First-principles data

| Formula | Case | Theory | Bond length averaged over the Sc adatom's bonds to the host lattice [Å] | Average Sc–host bond length for Sc in the top layer [Å] |
|---|---|---|---|---|
| bare InN(11-20) surface | reaction Sc (adatom) + In (top layer) → Sc (top layer) + In (adatom) (incorporation of an adatom), periodic surface cell, 1.40 nm² | r²SCAN+rVV10 | 2.53 | 2.02 |